Task: estimate the SCAN result for PbS6Si2Sn (R3) (remark: doubtful: it includes the strain energy of another functional's geometry).
Answer: energy of formation -0.49 eV per atom

Task: estimate the DFT-HSE06 result for a (110) thin film of AlGaN2 (about 8 Å thick ({100} on the underlying cubic axes)).
Answer: computed band gap 2.15 eV